1. Ca₃Ag₄Si₃ (space group No. 36): r²SCAN volume per atom 22 Å³/atom
2. Lu₄O₅ (space group No. 194): r²SCAN volume per atom 15 Å³/atom
3. PbZn₂O₄ (space group No. 74): HSE06 theoretical band gap 1.7 eV
4. InTiF4 (space group C2/c): r²SCAN+U volume per atom 15 Å³/atom
5. IrI2Br2 (space group P-1): r²SCAN+rVV10 volume per atom 33 Å³/atom
6. CsMoO3F (space group P-421m): r²SCAN+rVV10 E_form -2.5 eV per atom
7. Al2W3N6 (space group P6322), (0001) surface: r²SCAN (remark: may be polar) surface energy per unit area 2.4 J/m²
8. Mn2WF7 (space group C2): r²SCAN+U volume per atom 14 Å³/atom
9. NiPtGeO₅ (space group No. 2): r²SCAN+U volume per atom 10 Å³/atom
10. Sc₉B (space group No. 166): r²SCAN E_form -0.1 eV per atom
11. Mn₄Hg (space group No. 87), double counting: fixed, bands: pbesol, kelvin: 600: PBEsol+DMFT at 600 K with a fixed double counting, paramagnetic paramagnetic DMFT band gap 0.0 eV, largest screened local moment along one axis from paramagnetic DMFT 3.57 Bohr magnetons, maximum root-mean-square z component of the instantaneous local moment in DMFT 3.71 Bohr magnetons
12. Mn₂Co₄GeP (space group No. 123): r²SCAN crystallographic density Dx 8.35 g/cc, energy relative to competing phases 59 meV atom⁻¹, cohesive energy 4.40 eV per atom, electronic density of states at the Fermi level N(EF) 0.23 per eV per atom
13. BaTa3Zn5 (space group P-3m1): r²SCAN E_form -0.1 eV per atom
14. Mg2Si3Te6S2 (space group Fmm2): r²SCAN+rVV10 volume per atom 34 Å³/atom
15. Y₄B (space group No. 63): r²SCAN largest atom-resolved magnetic moment 0.44 Bohr magnetons, saturation magnetic polarisation Js 0.17 T, modulus of the electron spin polarization P(EF) 5 %, magnetic energy difference ΔE = E_other − EFM (lowest-energy other order) 5 meV per magnetic atom
16. CaBe₄CN₂ (space group No. 123): diffusion Monte Carlo on cohesion (with LDA's fixed nodes, against r²SCAN) cohesive energy correction ΔE_coh from diffusion quantum Monte Carlo -0.24 eV per atom
17. Ni₂WO₅ (space group No. 2): r²SCAN+U theoretical direct gap Eg^dir 2.81 eV
18. La₁₂Cu₅AlSi₃S₂₈ (space group No. 1): HSE06 theoretical band gap 2.8 eV
19. YTiN (space group Cmcm): r²SCAN crystallographic density Dx 5.16 g/cc, energy relative to competing phases 177 meV atom⁻¹, cohesive energy 5.74 eV per atom
20. ordered Ta₀.₅Nb₀.₅Mn₂Sn (space group No. 123): r²SCAN theoretical band gap 0.0 eV
21. H₂Si₆CO₁₁ (space group No. 8): r²SCAN+rVV10 E_form -2.5 eV per atom
22. MnCo₂CuInSi (space group No. 156): r²SCAN E_form -0.3 eV per atom
23. InCrO₃ (space group No. 161), (0001) surface: r²SCAN (remark: may be polar) surface energy per unit area 1.7 J/m²
24. YMnO₂(BO₃) (space group No. 143): r²SCAN+U largest atom-resolved magnetic moment 2.79 Bohr magnetons, saturation magnetic polarisation Js 0.00 T, magnetic energy difference ΔE = E_other − EFM (lowest-energy other order) -8 meV per magnetic atom
25. Bi₂Ni₂S₅ (space group No. 36): r²SCAN+rVV10 magnetization M 0.0 μ_B/atom
26. Y₂RuO₆ (space group No. 15): r²SCAN volume per atom 13 Å³/atom
27. CuBe₄O₅ (space group No. 131): r²SCAN+U crystallographic density Dx 3.94 g/cc, energy relative to competing phases 23 meV atom⁻¹
28. BiSe2 (space group C2/m): r²SCAN+rVV10 shear modulus of elasticity 8 GPa, E 22 GPa
29. Cu5O4F (space group Cmmm): r²SCAN E_form -0.8 eV per atom
30. ordered Ba₀.₅Sr₀.₅TcO₃ (space group No. 123): HSE06 largest atom-resolved magnetic moment 1.56 Bohr magnetons, saturation magnetic polarisation Js 0.00 T, magnetic energy difference ΔE = E_other − EFM (lowest-energy other order) -386 meV per magnetic atom
31. ThC (space group No. 12): r²SCAN largest atom-resolved magnetic moment 0.04 Bohr magnetons, saturation magnetic polarisation Js 0.05 T, modulus of the electron spin polarization P(EF) 14 %
32. Sc₃Zr₅Si₃P₅S₃₂Cl₂ (space group No. 1): HSE06 theoretical direct gap Eg^dir 2.74 eV